α-cristobalite SiO2(101) with 4.9 single silanols per nm², band of the Si-O stretch of OH bonded to Si (the 3rd highest in wavenumber of 3 such; one mode per cell) at the reacting site after the step O-H* + Si(nPr)(OMe)3 → O-Si(OMe)3* + C3H8, 1.6 nm² cell by rev-vdW-DF2 (remark: not checked against measurements; the product may have lower forms) → IR intensity per cell with the field normal to the surface 26 km/mol